Computed values

compound, symmetry, case, functional, remark, result
tetragonal SrMnSbF(110), P4/nmm, "top layer half a layer of MnF, then SrSb", r2SCAN, -, moment within spheres of topmost atoms (Mn) 4.27 μB
orthorhombic BaNd₂NiO₅(011), Immm, "top layer half a layer of Ba, then O", r2SCAN+U, 4f moments left out, moment within spheres of topmost atoms (Ni) 1.60 μB
monoclinic Mn₂NbSe₆(401̄), C2/m, "top layer Se (out of MnSe), then Mn (out of MnSe) and Se", r2SCAN+rVV10, -, moment within spheres of topmost atoms (Mn) 3.57 μB; moment within spheres of topmost atoms (Nb) 0.18 μB
monoclinic Mn₂O(BO₃), P2₁/c, "(121̄) slab, top layer O, then O, O and 2 O", r2SCAN+U, -, moment within spheres of topmost atoms (Mn) 4.18 μB